Calculated properties

Within HSE06, the vanadium tantalum molybdenum carbide V3Ta2MoC6 (P4mm, tetragonal) is found to have a N(E) within ~0.4 eV of E_F of 0.348 states/eV per atom. CoSiP2 (C2) was studied in r2SCAN, where its N(E) within ~0.4 eV of E_F equals 0.475 states/eV per atom and its highest zone-center phonon frequency of the computed cell equals 528.3 cm^-1. Within LDA, Ta4W4CuRu intermetallic (Cmmm, orthorhombic) is found to have a N(E) within ~0.4 eV of E_F of 0.689 states/eV per atom. Au3LiZn2 intermetallic (P4/mmm, tetragonal) was studied in HSE06, where its N(E) within ~0.4 eV of E_F equals 0.225 states/eV per atom. Within MS-B86bl, the copper antimonide CuSb2 (Pnnm, orthorhombic) is found to have a N(E) within ~0.4 eV of E_F of 0.456 states/eV per atom. Within TM, BaCaMg2 intermetallic (C2/m, monoclinic) is found to have a N(E) within ~0.4 eV of E_F of 0.909 states/eV per atom. Sr2Pd2Au2SiGe3 (C2, monoclinic) was studied in LDA, where its N(E) within ~0.4 eV of E_F equals 0.442 states/eV per atom and its excess enthalpy over a mechanical mixture of I-4m2 SrPdAuSi2 and I-4m2 SrPdAuGe2 equals -2.731 meV atom⁻¹. MgLaY intermetallic (I4mm, tetragonal) (+1.12% [110]/[001] shear strain) was studied in HSE06, where its N(E) within ~0.4 eV of E_F equals 0.989 states/eV per atom, its energy difference ΔE with respect to the unstrained lattice equals 0.410 meV atom⁻¹ and its τ equals 0.379 GPa.